Computed values

Calculations on the reaction Rh(CH3C(O)CHC(CH2)O)(acac)2* → Rh(acac)2* + CH3C(O)CHC(CH2)O* on Rh(111) (acac: acetylacetonate) with rev-vdW-DF2 yield a Rh-O bond length in the transition state (breaking bond) of 2.72 angstrom, a ν_imag of the transition state (magnitude, slab frozen) of 53 cm^-1, a net QTAIM charge on the adsorbate in the transition state of -1.23 e and a ZPVE correction to the forward barrier height of -0.06 eV.